Simulation summary

With HSEsol, we obtain for a substitutional Co dopant (Co_Si) in Si (in its lowest form at each charge) a relaxation volume (charge state -1, electron reservoir at the VBM) of -3.6 Å3, a charge-state -1 relaxation volume, Fermi level pinned to the conduction band edge of -0.9 Å3, a lowest (most negative or least positive) strain derivative of the formation energy among defect orientations, (001) biaxial tension, charge state -1, Fermi level at the valence band maximum of -64 meV/%, a (dE_f/dε_∥)_max over orientations, (001) biaxial strain, tension positive, q = -1, EF = E_VBM of 74 meV/%, a strain sensitivity of the defect formation energy under [110] uniaxial tensile stress, signed minimum over orientations (q = -1, Fermi level at VBM) of -30 meV/% and a formation energy change per unit tensile strain under [110] uniaxial stress, highest value over orientations, q = -1, EF at the valence band maximum of 34 meV/%.
With LDA + Kubo-Greenwood on PBEsol geometries, we obtain for random substitution of aluminum by calcium in cubic Al2Ca (Fd-3m, #227) (5.9 per 100 lattice sites, or 9% of the Al sites, atoms at rest, averaged over directions) (remark: not checked against measurements) a residual (zero-temperature) resistivity of 70.3 micro-ohm cm and a concentration-normalised residual resistivity of the defects of 12 μΩ cm per % of sites.
With HSE06-D3(BJ)//r²SCAN+rVV10, we obtain for the ligand transfer F* + Si(CH3)4 → CH3* + SiF(CH3)3, which hands CH3 to a top Mg atom (originally bonded to 5 F) on MgF2(110) (1.58 nm² cell) (remark: r2SCAN+rVV10 missed its lab check on barriers) an activation energy Ea, referenced to the adsorbed state of 2.58 eV, a transition state energy with respect to the separated reactants of 1.60 eV, a reverse activation energy from the adsorbed products of 0.74 eV and a largest cumulative energy rise from any state to a later one on the reaction and desorption pathway of 2.58 eV.
With harmonic transition-state theory on RPBE//rev-vdW-DF2, we obtain for I transfer from adsorbed Al(CH3CH(CH3)O)I to the Al-terminated γ-TiAl(110) surface leaving adsorbed Al(CH3CH(CH3)O) a log10 of the forward rate coefficient in s⁻¹ at 200 °C of 5.1, a log10 of the forward rate coefficient in s⁻¹ at 300 °C of 6.4, a log10 of the forward rate coefficient in s⁻¹ at 400 °C of 7.3 and a log10 of the site-normalized backward rate constant in s⁻¹ at unit coverages, 300 °C of 9.7.
Calculations on the gas-phase dissociative ionization e⁻ + CuCp(OH) → CuCp⁺ + OH + 2 e⁻ with PBE0-D3(BJ)//ωB97X-D3(BJ) (remark: not checked against measurements) yield a thermochemical threshold at 0 K of 10.41 eV.
Calculations on an In atom (neighbours O at 2.03, 2.07, 2.07 and 2.13 Å; nearest metal Zn at 3.28 Å; 2.29 Å from the defect) at an O vacancy (charge +1; the missing O was bonded to 3 In; nearest metals In at 1.7 Å, In at 2.2 Å, In at 2.3 Å, Ga at 3.1 Å and Zn at 3.4 Å) in amorphous mixed oxide of indium, gallium and zinc in the atomic proportions 2:3:1 with r2SCAN (remark: a learned potential made the glass; this form is never the stable one in HSE06) yield an integrated s spin density within the atom's PAW sphere of 0.011 electrons, a p-orbital spin population in the atom's PAW sphere of 0.007 electrons and a d-orbital spin population in the atom's PAW sphere of 0.004 electrons.
Calculations on polar orthorhombic (Pca21) HfO2 with Al on 6.25% of the cation sites and Ta on 6.25% of the cation sites (stress-free, one quasi-random Hf28Al2Ta2O64 cell, uniform polarization reversal through the tetragonal structure) with HSE06 on r²SCAN+rVV10 geometries (remark: the tetragonal structure is distorted) yield a calculated Eg (at the transition state) of 5.49 eV.
With r2SCAN, we obtain for fcc Ir Σ3(112)[1-10] symmetrical tilt grain boundary with B solute (substituting on the most open Ir site, one solute atom per 0.72 nm²) (remark: this method missed its lab check; the solute relaxes over 1 Å off that site) an energy change on moving the solute from an interstitial site in bulk Ir to the segregation site of -0.12 eV.
Calculations on the gas-phase dissociative electron attachment e⁻ + AlBrI → AlI + Br⁻ with CCSD(T)//ωB97X-D3(BJ) (remark: not checked against measurements) yield a thermochemical threshold at 0 K of -0.90 eV.
With ωB97M-V/SMD//B3LYP-D4, we obtain for the first transition state in the aqueous cleavage of the Si-Si bond of SiH(OH)-SiH2 in the ring SiH(OH)(SiH2)4 (a cluster model of amorphous silicon) by water (3 further explicit waters, in pure water, direct path with no adduct; at this point: Si-O forms, Si-Si breaks and H transfer) a Wiberg bond index of the Si–Si bond to the leaving group of 0.32, an IAO charge on the central Si atom of 1.10 e, a q_IAO(leaving Si) of -0.26 e and a Wiberg bond order of the Si–O bond being formed of 0.61.
With CCSD(T)//ωB97X-D3(BJ), we obtain for gas-phase negative ion formation via e⁻ + C2HCl3 → CCl2CH + Cl⁻ (parent molecule: trichloroethylene) (remark: not checked against measurements) a thermochemical threshold at 0 K of 0.48 eV.
With LAK on r²SCAN geometries, we obtain for a Ga atom (neighbours O at 1.83, 1.85 and 1.94 Å; nearest metal Ga at 3.06 Å; 1.91 Å from the defect) with the most spin in its sphere at an O vacancy (charge +1; the missing O was bonded to 3 Ga; nearest metals Ga at 1.9 Å, Ga at 2.2 Å, Ga at 2.6 Å, Ga at 2.7 Å and Ga at 2.9 Å) in am-Ga2O3 (remark: not checked against measurements; a learned potential made the glass; the isotropic part lacks core polarization; this form is never the stable one in HSE06) an a_iso for ⁶⁹Ga of 3082 MHz, a principal hyperfine parameter Aii(⁶⁹Ga), smallest by absolute value of 3007 MHz, a principal ⁶⁹Ga HFCC (middle in magnitude) of 3009 MHz and a largest-magnitude ⁶⁹Ga A-tensor principal component of 3231 MHz.
Calculations on a Hf atom (bonded to 12 C) of intact adsorbed HfCp2Me2 on Mo(110)-(2×1) with 0.5 ML of O in threefold hollow sites (coverage 0.89 per nm²) with RPBE ΔSCF on r²SCAN+rVV10 geometries (remark: its lab check passed, but had no case like this; its calibration, in a metal, may not carry over; at best metastable, as a reacted form is lower; less sure for a transition metal in a compound) yield a Hf 4f7/2 core-level binding energy relative to EF (calibrated against one experimental peak) of 15.76 eV.
Calculations on benzotriazole adsorbed on bare Co(0001) (coverage 1.19 per nm², intact) with vdW-DF2 yield a closest bonding distance of adsorbate N to surface Co of 1.98 Å.
Calculations on Ti-substituted ZrO2 (monoclinic, P21/c) with a Ti cation fraction of 18.8% (stress-free, one quasi-random Zr26Ti6O64 cell) with HSE06 (remark: not checked against measurements) yield a smallest pseudocubic lattice constant of 5.096 Å, an intermediate pseudocubic lattice constant of 5.129 Å and a largest of the three pseudocubic cell lengths of 5.310 Å.
Calculations on an O atom (in C10H14IrO4; bonded to C and Ir; O-C 1.29 Å, O-Ir 2.05 Å) of the adsorbed product of the step O-H* + Ir(acac)3 → O-Ir(acac)2* + Hacac on hydroxyl-terminated α-Al2O3(0001) at a bridging OH coverage of 15.3 nm⁻² (coverage 0.73 per nm²) with r²SCAN+rVV10 (remark: the product may have lower forms) yield a perpendicular height above the outermost heavy atom of the adsorbate-free substrate of 2.5 Å.
Calculations on wurtzite AlN with B on 16.7% of the cation sites (stress-free, one quasi-random Al40B8N48 cell, single domain) with LDA (remark: not checked against measurements) yield an e33 of 1.45 C/m2, an e31 of -0.58 C/m2, an e15 of -0.24 C/m2 and an effective piezoelectric stress coefficient e31,f of a clamped film of -1.03 C/m2.
Calculations on an H atom (neighbours Zn at 1.66 Å (which has 3 O), Zn at 1.72 Å (2 O), Zn at 2.11 Å (3 O); nearest O at 2.70 and 2.81 Å) at an O vacancy holding two H (charge 0; as two H on metals; the missing O was bonded to 4 Zn; nearest metals Zn at 1.7 Å, Zn at 1.8 Å, Zn at 2.8 Å, Zn at 2.9 Å and Zn at 3.7 Å) in amorphous Ga-Zn oxide (Ga:Zn = 1:5) with r2SCAN (remark: such values missed their lab check, which had only other elements; a learned potential made the glass) yield a ²H QCC (C_Q) of 0.062 MHz and an asymmetry parameter η of the electric field gradient tensor of 0.27.
Calculations on an O atom (bonded to 1 Ga and 2 Zn at 1.84 to 1.96 Å) in low-density non-crystalline InGaZnO4 (mass density 5.53 g/cm³) (defect-free, quenched sample 1) with LAK on r²SCAN geometries (remark: such values missed their lab check; a learned potential made the glass) yield a ¹⁷O quadrupole coupling constant (C_Q) of 3.95 MHz.
Calculations on a substitutional Pd dopant (Pd_Ta) in α-Ta with PBEsol (remark: this method missed its lab check) yield a change in defect formation energy at -1.5% volumetric strain under hydrostatic deformation of -72 meV, a change in defect formation energy at +1.5% volumetric strain under hydrostatic deformation of 69 meV, a formation energy shift under -2% in-plane biaxial strain on (110) of -99 meV, a formation energy shift under +2% in-plane biaxial strain on (110) of 80 meV, a ΔE^f (σ ∥ [100], ε = -1%) of -13 meV and a ΔE^f (σ ∥ [100], ε = +1%) of 11 meV.
Calculations on the reaction Ru(dmpd)2 → C14H21Ru* + H* (by C-H scission; Ru(dmpd)2 = bis(2,4-dimethylpentadienyl)ruthenium) at a full inhibitor layer of bis(dimethylamino)dimethylsilane (bound by SiMe2(NMe2)2 → SiC6H17N2* + ½ H2; 1.9 per nm²) on clean Ru(0001) (1.57 nm² cell) with rev-vdW-DF2//r²SCAN+rVV10 (remark: not checked against measurements; the inhibitors move aside, over an unknown barrier) yield an ETS relative to the separated reactants of 1.61 eV, an activation energy Ea referenced to the adsorbed state of 2.26 eV and a transition-state energy difference between the inhibited and uninhibited surfaces (inhibited − uninhibited, each at its best site) of 4.56 eV.
With LAK, we obtain for Ti2Ni-type CoHf2 (r2SCAN structure) an average Fermi velocity of 1.95 ×10⁵ m/s.
Calculations on a system of two uncharged Cd atoms in free space (lowest electronic state found) with scalar-relativistic r²SCAN yield an energy of the highest occupied orbital at an internuclear distance of 0.8 Å of -5.68 eV, an energy of the highest occupied orbital at an internuclear distance of 0.9 Å of -6.44 eV, an energy of the highest occupied orbital at an internuclear distance of 1 Å of -5.73 eV, an energy of the highest occupied orbital at an internuclear distance of 1.1 Å of -5.75 eV, an energy of the highest occupied orbital at an internuclear distance of 1.2 Å of -5.06 eV and an energy of the highest occupied orbital at an internuclear distance of 1.3 Å of -4.45 eV.
Calculations on a 3-atom Cu cluster on β-Si3N4(0001) with 6.0 Si-H and 6.0 NH per nm² (lowest heaped or upright form) with r²SCAN+rVV10 yield a shortest intracluster Cu–Cu distance of 2.30 Å, a d_min(H_surf) of 1.74 Å, a cluster charge by Bader (QTAIM) partitioning of -0.02 e, a Hirshfeld net spin population N↑ − N↓ of the cluster of 0.8 Bohr magnetons and a cluster–support adhesion energy, E_adh (gas-phase cluster fixed in the adsorbed geometry as reference, positive for binding) of 1.89 eV.